Computed values

Cu3GaAl2Se6 [C2]
functional: DFT (r2SCAN)
remark: signs depend on the cell's orientation
piezoelectric coefficient d14: 0.5 pC/N
piezoelectric coefficient d16: -0.7 pC/N
piezoelectric coefficient d21: -0.1 pC/N
piezoelectric coefficient d22: 0.0 pC/N
piezoelectric coefficient d23: 0.1 pC/N
piezoelectric coefficient d25: 0.5 pC/N

Ho3CuSnS7 [P63]
functional: DFT (r2SCAN)
remark: signs depend on the cell's orientation
piezoelectric coefficient d14: 2.8 pC/N
piezoelectric coefficient d15: 5.8 pC/N
piezoelectric coefficient d31: 4.8 pC/N
piezoelectric coefficient d33: -14.8 pC/N

aluminate sodalite Sr4Al6O12Se
functional: DFT (r2SCAN)
remark: signs depend on the cell's orientation
piezoelectric coefficient d14: 12.1 pC/N

wurtzite BeO [P63mc]
functional: DFT (r2SCAN)
remark: signs depend on the cell's orientation
piezoelectric coefficient d15: -0.3 pC/N
piezoelectric coefficient d31: -0.4 pC/N
piezoelectric coefficient d33: 0.6 pC/N
measured: piezoelectric coefficient d31 -0.12 pC/N (hexagonal 6mm, single crystal), piezoelectric coefficient d33 0.24 pC/N (hexagonal, single crystal, 298 K)

ZnIn2S4 [P63mc]
functional: r2SCAN+rVV10 and r2SCAN
remark: signs depend on the cell's orientation
piezoelectric coefficient d15: -6.7 pC/N
piezoelectric coefficient d31: 1.1 pC/N
piezoelectric coefficient d33: -18.0 pC/N

Zn4OS3 [P-43m]
functional: DFT (r2SCAN)
remark: signs depend on the cell's orientation
piezoelectric coefficient d14: -5.3 pC/N

BiZnO3 [R3]
functional: DFT (r2SCAN)
remark: signs depend on the cell's orientation
piezoelectric coefficient d11: -9.7 pC/N
piezoelectric coefficient d14: 17.7 pC/N
piezoelectric coefficient d15: -25.7 pC/N
piezoelectric coefficient d22: 3.4 pC/N
piezoelectric coefficient d31: -3.9 pC/N
piezoelectric coefficient d33: -0.9 pC/N

Mg2MoO4 [P4122]
functional: r2SCAN+U and HSE06
remark: signs depend on the cell's orientation
piezoelectric coefficient d14: 0.6 pC/N

TaIrGe [F-43m]
functional: DFT (r2SCAN)
remark: signs depend on the cell's orientation
piezoelectric coefficient d14: 0.1 pC/N

NH4Be2(BO3)F2 [R3]
functional: r2SCAN+rVV10 and r2SCAN
remark: signs depend on the cell's orientation
piezoelectric coefficient d11: 0.0 pC/N
piezoelectric coefficient d14: 1.7 pC/N
piezoelectric coefficient d15: -1.5 pC/N
piezoelectric coefficient d22: -0.4 pC/N
piezoelectric coefficient d31: -0.1 pC/N
piezoelectric coefficient d33: -6.3 pC/N

ordered AlSb0.75As0.25 [P-43m]
functional: r2SCAN+rVV10 and r2SCAN
remark: signs depend on the cell's orientation
piezoelectric coefficient d14: 2.0 pC/N